DFT results

At the MACE-MPA-0 (machine-learned potential) level, YInTaNbO8 in P2 (remark: without LO-TO splitting) shows a top zone-centre optical mode of 770 1/cm. At the PET-OMAD-S (machine-learned potential) level, In$_{2}$B$_{5}$P$_{7}$ in R3m (remark: without LO-TO splitting) shows a top zone-centre optical mode of 790 1/cm. At the PET-OMat-S+D3(BJ) (machine-learned potential) level, Al$_{3}$Y$_{2}$B$_{3}$N$_{8}$ in Pm (remark: without LO-TO splitting) shows a top zone-centre optical mode of 1111 1/cm. At the PET-OMat-S (machine-learned potential) level, Pd$_{4}$Ba$_{2}$PSi$_{3}$ in P4mm (remark: without LO-TO splitting) shows a top zone-centre optical mode of 343 1/cm.